Simulation summary

Within PBEsol on HSE06 geometries, the O-C pair (O_N–C_N) in AlN (charge +1, spin 1/2, about C1 symmetry) is found to have an integrated spin density summed over all Al sites of 0.14 electrons, an integrated spin density summed over all C sites of 0.52 electrons, an integrated spin density summed over all N sites of 0.34 electrons and an integrated spin density summed over all O sites of 0.00 electrons.